Calculated properties

At the r²SCAN level, HgMnNi6 (space group P-6m2, #187) (in the MnNi6Zn lattice) shows a net magnetic moment of 0.88 μB per atom.